Relaxed structures from a DFT study of interstitial Cu at the Ga core of the Frank partial of vacancy type in GaAs (F-43m)

They can include metastable forms and reference structures, such as a clean host or a free molecule. Learned potentials proposed many of the starting structures, and made any amorphous part.

The defect in the dipole's cell (As308CuGa308, charge +1), relaxed in r2SCAN:
617
Lattice="21.3215 -21.2769 -1.8854 20.0624 21.2769 1.9412 0 0 16.0337" pbc="T T T"
As 23.97 -11.874 0.049
Ga 26.289 -11.043 0.028
As 26.292 -8.584 0.032
Ga 28.539 -7.621 0.007
As 33.077 -7.464 0.026
Ga 7.865 -6.64 0.043
Ga 35.279 -6.269 0.049
As 28.512 -5.209 0.024
Ga 24.011 -4.543 0.041
As 7.915 -4.171 0.031
Ga 30.561 -3.897 0.039
As 35.289 -3.74 0.043
Ga 10.278 -3.618 -0.032
Ga 3.356 -2.957 0.03
As 24.106 -2.107 0.04
Ga 29.552 -1.708 -0.002
Ga 26.36 -1.202 0.005
As 3.499 -0.472 0.042
As 37.722 -0.355 0.046
As 19.11 -18.34 0.09
Ga 21.498 -17.578 0.093
As 21.585 -15.115 0.072
Ga 23.943 -14.338 0.059
Ga 16.953 -14.096 0.076
As 17.004 -11.632 0.069
Ga 19.35 -10.946 0.064
Ga 12.43 -10.402 0.077
As 19.381 -8.496 0.062
As 12.446 -7.949 0.089
Ga 21.703 -7.753 0.052
Ga 14.814 -7.39 0.058
As 21.711 -5.306 0.052
As 14.847 -4.959 0.06
Ga 17.192 -4.328 0.065
Ga 37.647 -2.852 0.053
As 17.24 -1.91 0.085
Ga 19.55 -1.171 0.062
Ga 12.699 -0.595 0.094
Ga 14.95 2.118 0.216
As 12.597 1.736 0.869
Ga 9.472 7.564 1.784
Ga 31.961 1.012 1.948
As 7.36 6.182 1.938
As 14.092 7.653 1.924
As 9.534 10.024 1.874
As 16.308 11.024 1.95
Ga 11.687 11.323 1.909
Ga 27.46 -14.292 2.034
As 27.474 -11.789 2.039
Ga 29.688 -10.631 2.014
As 29.763 -8.166 2.029
Ga 25.152 -7.769 2.04
Ga 31.9 -6.807 2.035
As 25.152 -5.315 2.043
Ga 27.407 -4.388 2.026
As 31.907 -4.295 2.033
As 4.506 -3.835 2.032
Ga 6.895 -3.167 2.034
Ga 34.067 -2.956 2.041
As 27.706 -1.948 2.032
Ga 22.973 -1.245 2.037
As 7.173 -0.654 2.023
As 34.101 -0.316 2.034
Ga 4.815 0.317 2.021
As 22.971 1.181 2.038
Ga 25.269 1.966 2.018
As 4.969 2.818 2.01
As 32.168 3.491 2.013
Ga 7.376 3.605 2.017
Ga 34.557 4.043 2.02
As 25.291 4.368 2.02
As 18.533 4.524 2.042
Ga 27.637 4.92 2.02
Ga 20.818 5.307 2.024
As 34.656 6.526 2.011
As 27.725 7.354 2.009
As 20.842 7.745 1.992
Ga 30.101 7.866 2.006
Ga 23.154 8.484 1.996
Ga 16.336 8.582 1.963
As 30.124 10.321 1.999
As 23.186 10.926 1.982
Ga 25.525 11.606 1.988
Ga 18.612 11.866 1.964
As 25.563 14.052 1.977
As 18.639 14.322 1.955
Ga 20.978 15.105 1.966
As 21.047 17.564 1.959
As 22.682 -18.406 2.102
Ga 17.948 -17.486 2.093
As 25.119 -15.148 2.066
As 18.066 -15.009 2.08
Ga 20.428 -14.275 2.077
As 20.481 -11.812 2.067
As 13.545 -11.338 2.07
Ga 22.817 -11.044 2.056
Ga 15.899 -10.717 2.073
As 22.843 -8.586 2.053
As 15.922 -8.267 2.074
As 8.959 -7.568 2.055
Ga 18.269 -7.623 2.067
Ga 11.308 -6.964 2.063
As 18.294 -5.187 2.07
As 11.324 -4.481 2.069
Ga 20.607 -4.455 2.059
Ga 13.732 -4.115 2.066
As 20.674 -2.018 2.054
As 13.704 -1.72 2.073
Ga 16.079 -1.076 2.078
Ga 38.958 0.458 2.051
As 16.252 1.315 2.09
Ga 18.516 2.095 2.06
Ga 13.992 5.26 2.127
As 11.569 4.743 2.537
As 12.742 1.497 3.385
As 10.848 6.882 3.661
Ga 29.62 -1.698 3.781
Ga 12.896 8.277 3.906
As 12.891 10.71 3.923
As 15.151 14.247 3.943
As 17.506 17.598 3.948
As 19.972 20.877 3.949
Ga 26.278 -11.04 4.045
As 26.286 -8.576 4.047
As 12.448 -7.938 4.044
Ga 28.521 -7.587 4.026
As 33.078 -7.471 4.044
As 28.519 -5.181 4.028
Ga 24.007 -4.545 4.047
Ga 30.578 -3.886 4.036
As 35.288 -3.739 4.049
Ga 3.356 -2.959 4.028
As 24.063 -2.113 4.044
Ga 26.318 -1.246 4.031
As 3.503 -0.476 4
Ga 1.166 0.398 3.995
As 30.558 0.538 3.978
Ga 35.374 0.525 4.037
As 26.349 1.139 4.029
Ga 21.849 2.022 4.047
Ga 15.038 2.11 4.027
As 8.553 2.611 4.045
As 35.624 3.053 4.03
Ga 3.752 3.651 3.996
As 21.907 4.455 4.036
Ga 31.126 4.475 4.038
Ga 24.209 5.199 4.04
Ga 17.428 5.347 4.045
As 31.209 6.932 4.015
Ga 33.575 7.481 4.018
As 24.267 7.626 4.001
As 17.437 7.779 3.986
Ga 26.606 8.279 3.985
Ga 19.732 8.587 3.997
As 26.641 10.71 3.986
As 19.748 11.035 3.975
Ga 29.015 11.25 4
Ga 15.131 11.769 3.952
Ga 22.073 11.799 3.983
As 22.12 14.254 3.972
Ga 24.474 14.969 3.983
Ga 17.469 15.128 3.956
Ga 19.875 18.4 3.957
As 19.112 -18.341 4.101
Ga 21.5 -17.581 4.106
As 21.584 -15.117 4.084
Ga 23.94 -14.341 4.074
Ga 16.947 -14.106 4.082
As 23.964 -11.875 4.062
As 17.001 -11.642 4.075
Ga 19.348 -10.951 4.072
Ga 12.436 -10.392 4.059
As 19.379 -8.502 4.069
Ga 21.701 -7.758 4.059
Ga 14.812 -7.371 4.084
Ga 7.858 -6.637 4.059
Ga 35.28 -6.27 4.057
As 21.709 -5.314 4.061
As 14.837 -4.934 4.093
Ga 17.187 -4.325 4.075
As 7.901 -4.164 4.063
Ga 37.646 -2.85 4.062
As 17.24 -1.907 4.064
Ga 19.55 -1.165 4.052
Ga 12.706 -0.788 4.134
As 37.716 -0.353 4.054
Ga 8.247 0.11 4.147
As 19.553 1.264 4.09
As 28.734 4.117 4.061
As 15.168 4.503 4.087
Ga 10.268 -3.643 4.176
Ga 11.025 3.09 4.252
Ga 28.56 1.818 4.742
As 10.351 -1.224 4.815
Ga 9.559 7.321 5.787
As 9.6 9.873 5.832
As 7.348 6.145 5.9
As 13.993 7.522 5.938
Ga 11.686 11.305 5.926
Ga 27.495 -14.313 6.047
As 27.49 -11.805 6.036
Ga 29.717 -10.673 5.957
As 29.776 -8.19 6.004
Ga 31.891 -6.787 6.037
Ga 27.44 -4.414 6.045
As 31.896 -4.261 6.045
As 4.47 -3.85 6.041
As 27.607 -1.948 6.045
Cu 29.301 -0.297 6.037
As 34.138 -0.34 6.048
Ga 4.667 0.338 6.03
Ga 31.969 0.886 6.039
Ga 25.202 1.917 6.039
As 4.953 2.82 5.999
As 32.158 3.414 6.029
Ga 7.376 3.597 6.018
Ga 34.54 4.024 6.034
As 25.327 4.343 6.028
Ga 27.647 5.073 6.024
Ga 20.801 5.295 6.042
As 34.649 6.51 6.026
As 27.708 7.464 6.012
As 20.854 7.736 5.998
Ga 30.106 7.881 6.015
Ga 16.248 8.514 5.98
Ga 23.164 8.485 6.003
As 30.132 10.333 6.007
As 23.187 10.925 5.989
As 16.283 10.978 5.961
Ga 25.531 11.586 5.996
Ga 18.591 11.843 5.974
As 25.562 14.038 5.99
As 18.628 14.306 5.963
Ga 20.97 15.097 5.972
As 21.044 17.559 5.962
As 22.694 -18.405 6.114
Ga 17.946 -17.484 6.102
As 25.138 -15.148 6.075
As 18.063 -15.006 6.089
Ga 20.425 -14.273 6.085
As 20.48 -11.81 6.077
As 13.535 -11.318 6.077
Ga 22.815 -11.04 6.066
Ga 15.897 -10.73 6.078
As 22.843 -8.58 6.064
As 15.922 -8.287 6.076
Ga 25.152 -7.756 6.051
As 8.973 -7.575 6.06
Ga 18.266 -7.629 6.074
Ga 11.358 -7.092 6.076
As 25.159 -5.298 6.053
As 18.288 -5.195 6.076
As 11.41 -4.665 6.083
Ga 20.599 -4.461 6.065
Ga 13.745 -4.011 6.1
Ga 6.837 -3.168 6.064
Ga 34.08 -2.958 6.054
As 20.644 -2.027 6.067
As 13.854 -1.568 6.141
Ga 22.948 -1.258 6.054
Ga 16.202 -1.033 6.087
As 6.924 -0.638 6.083
Ga 38.968 0.455 6.059
As 22.928 1.168 6.05
As 16.052 1.368 6.133
Ga 18.382 2.11 6.079
As 18.503 4.536 6.07
Ga 13.895 5.074 6.073
As 12.107 3.428 6.384
As 10.381 -1.188 7.341
Ga 28.56 1.819 7.328
As 10.706 6.858 7.842
Ga 12.83 8.197 7.935
As 12.877 10.659 7.934
Ga 26.291 -11.04 8.044
As 26.295 -8.579 8.048
Ga 28.545 -7.62 8.025
As 33.073 -7.458 8.046
As 28.531 -5.204 8.047
As 7.916 -4.171 8.048
Ga 10.279 -3.618 7.984
Ga 3.355 -2.957 8.047
Ga 8.333 0.205 7.963
Ga 1.164 0.399 8.035
As 8.585 2.819 8.045
As 35.624 3.05 8.04
Ga 3.772 3.652 8.005
As 28.733 4.122 7.993
As 21.915 4.452 8.041
Ga 31.127 4.476 8.017
Ga 24.214 5.197 8.017
As 31.209 6.933 8.02
Ga 33.571 7.495 8.024
As 24.265 7.625 8.012
As 17.445 7.779 7.981
Ga 26.604 8.276 8.034
Ga 19.738 8.585 7.992
As 26.638 10.706 8.012
As 19.748 11.032 7.98
Ga 29.01 11.247 8.009
Ga 15.112 11.753 7.957
Ga 22.071 11.794 7.99
As 15.145 14.241 7.951
As 22.111 14.248 7.98
Ga 24.46 14.958 7.987
Ga 17.466 15.126 7.963
As 17.508 17.599 7.955
Ga 19.882 18.403 7.965
As 19.998 20.88 7.956
As 19.11 -18.34 8.108
Ga 21.498 -17.577 8.11
As 21.586 -15.115 8.088
Ga 23.943 -14.336 8.076
Ga 16.952 -14.096 8.094
As 23.971 -11.872 8.066
As 17.003 -11.633 8.086
Ga 19.349 -10.947 8.081
Ga 12.43 -10.403 8.094
As 19.379 -8.499 8.078
As 12.446 -7.949 8.105
Ga 21.7 -7.756 8.068
Ga 14.814 -7.39 8.075
Ga 7.865 -6.64 8.059
Ga 35.278 -6.268 8.067
As 21.707 -5.311 8.068
As 14.846 -4.959 8.077
Ga 24.003 -4.543 8.058
Ga 17.191 -4.328 8.083
Ga 30.58 -3.891 8.054
As 35.288 -3.738 8.066
Ga 37.646 -2.851 8.072
As 24.062 -2.11 8.064
As 17.24 -1.91 8.106
Ga 19.551 -1.171 8.087
Ga 26.315 -1.239 8.053
Ga 12.701 -0.595 8.11
As 3.498 -0.472 8.059
As 37.717 -0.354 8.064
As 30.557 0.539 8.098
Ga 35.375 0.523 8.06
As 26.351 1.145 8.051
As 19.559 1.259 8.054
Ga 21.852 2.02 8.057
As 15.108 4.52 8.117
Ga 17.383 5.35 8.079
Ga 14.952 2.117 8.233
Ga 10.73 4.35 8.161
Ga 29.618 -1.701 8.29
As 12.597 1.737 8.886
Ga 9.473 7.564 9.801
As 14.092 7.653 9.94
As 9.534 10.025 9.891
Ga 11.686 11.328 9.926
Ga 29.688 -10.631 10.031
As 29.763 -8.166 10.049
Ga 27.408 -4.388 10.042
As 4.506 -3.836 10.049
As 27.706 -1.949 10.045
As 7.173 -0.654 10.039
Ga 4.815 0.317 10.037
As 4.97 2.818 10.026
As 32.168 3.491 10.045
Ga 7.376 3.605 10.034
Ga 34.557 4.043 10.043
As 25.291 4.368 10.041
Ga 27.638 4.92 10.035
Ga 20.819 5.307 10.044
As 7.36 6.182 9.954
As 34.656 6.525 10.03
As 27.725 7.353 10.017
As 20.842 7.745 10.009
Ga 30.101 7.866 10.025
Ga 23.154 8.484 10.013
Ga 16.336 8.583 9.979
As 30.124 10.321 10.015
As 23.186 10.926 9.998
As 16.307 11.025 9.966
Ga 25.526 11.606 10.005
Ga 18.612 11.866 9.98
As 25.563 14.052 9.994
As 18.638 14.322 9.971
Ga 20.978 15.105 9.982
As 21.046 17.564 9.975
As 22.682 -18.406 10.118
Ga 17.947 -17.485 10.111
As 25.119 -15.147 10.083
As 18.067 -15.008 10.097
Ga 20.429 -14.274 10.094
Ga 27.46 -14.292 10.05
As 20.482 -11.812 10.084
As 27.474 -11.789 10.056
As 13.549 -11.332 10.087
Ga 22.818 -11.044 10.072
Ga 15.902 -10.713 10.09
As 22.843 -8.585 10.069
As 15.924 -8.264 10.091
Ga 25.152 -7.768 10.055
As 8.959 -7.567 10.071
Ga 18.27 -7.621 10.084
Ga 11.309 -6.963 10.08
Ga 31.9 -6.807 10.061
As 25.152 -5.315 10.056
As 18.295 -5.185 10.087
As 11.324 -4.48 10.086
Ga 20.607 -4.454 10.076
As 31.906 -4.294 10.062
Ga 13.732 -4.114 10.083
Ga 6.895 -3.167 10.05
Ga 34.067 -2.955 10.069
As 20.675 -2.017 10.084
As 13.704 -1.72 10.091
Ga 22.974 -1.245 10.073
Ga 16.079 -1.076 10.098
As 34.101 -0.316 10.063
Ga 38.958 0.458 10.068
Ga 31.96 1.012 10.127
As 22.971 1.181 10.067
As 16.252 1.315 10.109
Ga 25.269 1.966 10.063
Ga 18.516 2.095 10.079
As 18.533 4.524 10.06
Ga 13.992 5.26 10.143
As 11.569 4.743 10.554
As 12.741 1.497 11.401
As 10.848 6.881 11.678
Ga 12.896 8.277 11.921
As 12.891 10.71 11.939
Ga 28.515 -7.588 12.044
Ga 3.356 -2.96 12.045
As 3.504 -0.476 12.016
Ga 1.167 0.398 12.011
Ga 15.036 2.111 12.043
Ga 3.752 3.651 12.012
As 31.214 6.946 12.035
Ga 33.579 7.488 12.037
As 24.268 7.628 12.018
As 17.437 7.78 12.003
Ga 26.609 8.274 12.002
Ga 19.732 8.588 12.014
As 26.642 10.708 12.001
As 19.748 11.036 11.991
Ga 29.015 11.252 12.016
Ga 15.131 11.769 11.969
Ga 22.074 11.799 11.999
As 15.151 14.248 11.96
As 22.121 14.255 11.989
Ga 24.474 14.968 12
Ga 17.469 15.128 11.973
As 17.506 17.598 11.965
Ga 19.875 18.4 11.974
As 19.972 20.877 11.965
As 19.113 -18.341 12.118
Ga 21.5 -17.581 12.123
As 21.584 -15.118 12.101
Ga 23.94 -14.342 12.091
Ga 16.95 -14.101 12.099
As 23.963 -11.877 12.079
As 17.004 -11.637 12.091
Ga 26.277 -11.043 12.061
Ga 19.351 -10.947 12.088
Ga 12.438 -10.387 12.076
As 26.283 -8.581 12.062
As 19.383 -8.498 12.086
As 12.449 -7.935 12.061
Ga 21.705 -7.754 12.076
As 33.082 -7.477 12.063
Ga 14.814 -7.368 12.101
Ga 7.858 -6.637 12.075
Ga 35.281 -6.27 12.076
As 21.714 -5.308 12.077
As 28.499 -5.187 12.051
As 14.839 -4.932 12.11
Ga 24.015 -4.546 12.065
Ga 17.189 -4.324 12.093
As 7.9 -4.165 12.079
Ga 30.559 -3.895 12.052
As 35.289 -3.74 12.072
Ga 37.646 -2.851 12.081
As 24.107 -2.11 12.068
As 17.241 -1.905 12.085
Ga 29.549 -1.706 12.074
Ga 19.55 -1.164 12.077
Ga 26.362 -1.207 12.079
As 37.721 -0.354 12.072
As 30.535 0.499 12.065
Ga 35.381 0.522 12.064
As 26.399 1.168 12.064
As 19.553 1.266 12.111
Ga 21.848 2.024 12.071
As 8.553 2.611 12.062
As 35.625 3.053 12.051
As 28.739 4.125 12.059
As 15.167 4.503 12.104
As 21.909 4.457 12.055
Ga 31.125 4.493 12.061
Ga 24.212 5.202 12.062
Ga 17.427 5.348 12.062
Ga 10.268 -3.643 12.192
Ga 12.705 -0.788 12.15
Ga 8.246 0.11 12.164
Ga 11.025 3.09 12.269
As 10.35 -1.224 12.832
Ga 28.616 1.839 12.816
Ga 9.559 7.321 13.803
As 9.599 9.872 13.849
As 7.348 6.145 13.917
Ga 11.687 11.301 13.944
Ga 29.716 -10.672 13.973
As 29.774 -8.191 14.021
Ga 4.666 0.338 14.047
As 4.952 2.82 14.016
As 32.16 3.42 14.046
Ga 7.376 3.597 14.034
As 25.339 4.351 14.045
Ga 27.667 5.069 14.041
As 34.654 6.516 14.042
As 13.993 7.522 13.954
As 27.711 7.463 14.028
As 20.855 7.738 14.015
Ga 30.106 7.891 14.031
Ga 16.248 8.514 13.996
Ga 23.164 8.487 14.02
As 30.133 10.341 14.024
As 23.187 10.926 14.006
As 16.283 10.978 13.978
Ga 25.532 11.583 14.013
Ga 18.591 11.843 13.991
As 25.563 14.036 14.007
As 18.629 14.306 13.979
Ga 20.971 15.096 13.988
As 21.045 17.559 13.978
As 22.694 -18.405 14.131
Ga 17.944 -17.484 14.118
As 25.138 -15.148 14.092
As 18.063 -15.006 14.106
Ga 20.424 -14.274 14.102
Ga 27.495 -14.314 14.064
As 20.479 -11.811 14.094
As 27.489 -11.806 14.052
As 13.539 -11.311 14.094
Ga 22.814 -11.042 14.083
Ga 15.901 -10.726 14.095
As 22.841 -8.583 14.081
As 15.926 -8.282 14.093
Ga 25.149 -7.765 14.068
As 8.973 -7.573 14.078
Ga 18.27 -7.625 14.091
Ga 11.358 -7.091 14.093
Ga 31.892 -6.791 14.054
As 25.152 -5.313 14.07
As 18.293 -5.191 14.093
As 11.41 -4.664 14.1
Ga 20.605 -4.458 14.082
Ga 27.409 -4.388 14.062
As 31.891 -4.271 14.062
Ga 13.745 -4.011 14.117
As 4.47 -3.851 14.058
Ga 6.836 -3.168 14.081
Ga 34.074 -2.951 14.071
As 20.662 -2.024 14.084
As 27.747 -1.954 14.062
Ga 22.973 -1.255 14.071
Ga 16.198 -1.032 14.104
As 6.923 -0.638 14.1
As 34.133 -0.332 14.065
Ga 38.973 0.455 14.076
Ga 31.947 0.884 14.056
As 22.941 1.171 14.067
Ga 25.215 1.926 14.056
Ga 18.378 2.113 14.096
Ga 34.535 4.031 14.051
As 18.503 4.537 14.087
Ga 13.894 5.073 14.089
Ga 20.801 5.298 14.059
As 13.851 -1.567 14.158
As 16.049 1.369 14.15
As 12.107 3.428 14.401
Ga 28.616 1.842 15.289
As 10.38 -1.188 15.358
As 10.706 6.858 15.859
Ga 8.332 0.206 15.98
As 30.533 0.499 16.045
As 26.4 1.172 16.048
Ga 3.772 3.652 16.022
As 28.738 4.131 16.03
Ga 31.126 4.494 16.027
Ga 24.217 5.201 16.029
As 31.214 6.948 16.033
Ga 33.576 7.503 16.039
As 24.266 7.627 16.029
As 17.445 7.78 15.998
Ga 12.831 8.194 15.952
Ga 19.738 8.586 16.008
As 12.879 10.656 15.951
As 26.639 10.704 16.03
As 19.748 11.033 15.997
Ga 29.01 11.249 16.027
Ga 15.113 11.752 15.973
Ga 22.072 11.795 16.007
As 15.148 14.239 15.968
As 22.111 14.248 15.997
Ga 24.461 14.957 16.003
Ga 17.467 15.126 15.98
As 17.51 17.598 15.972
Ga 19.884 18.402 15.981
As 20.001 20.88 15.973
Ga 1.165 0.399 16.052
Ga 35.382 0.521 16.067
As 19.559 1.26 16.067
Ga 21.852 2.022 16.067
As 8.585 2.819 16.062
As 35.625 3.05 16.053
As 15.108 4.521 16.133
As 21.917 4.454 16.055
Ga 17.382 5.351 16.096
Ga 26.607 8.272 16.051
Ga 10.729 4.35 16.177
